Computed values

1T-HfSe2 in P-3m1; optB88-vdW; bulk modulus B: 37 GPa
spinel hafnium(IV) nitride; PET-OMat-S (machine-learned potential); bulk modulus B: 210 GPa [measured: Hf3N4 (cubic Th3P4 type, I-43d): bulk modulus = 250 GPa (approximate, preliminary, pressure derivative fixed at 4)]
YScInN3 in Cm; PET-OMat-S (machine-learned potential); bulk modulus B: 163 GPa
trigonal ZrTiCrN<sub>3</sub> in P3m1; MACE-MPA-0 (machine-learned potential) (remark: not the ground state); bulk modulus B: 242 GPa